Computed values

Task: estimate the OFR2 result for monoclinic HfSn3O8 in P2.
Answer: hole mass (harmonic mean over directions) 2.417 m_e